{"formula": "BaSrAuAl", "sg": "R3m", "xc": "r2SCAN+rVV10", "total spin moment (SOC included) [μB per formula unit]": 0.55}